DFT (PBEsol) predicts that Co2 Ni3 Si10 (No. 71) (+0.8% strain applied along the [010] axis) has a volume of 13 Å³/atom.